Within PBE, NiCuAl$_{2}$(110) in P4/mmm, tetragonal (6.2 Å thick layer) is found to have a work function Φ of 4.63 eV.

A neutral Mo vacancy defect (Vac$_{Mo}$) in a sheet of MoSe$_{2}$ (supercell of 36 atoms) was studied in LDA (remark: doubtful), where its work function Φ equals 5.30 eV.

Within PBEsol, Mo$_{3}$MnAl$_{2}$(110) in P4mm, tetragonal (4.4 Å thick layer) (remark: doubtful) is found to have a work function Φ of 4.75 eV.

Within PBEsol, MnFe$_{6}$(100) in C2/m, monoclinic (4.4 Å thick layer) is found to have a work function Φ of 3.92 eV.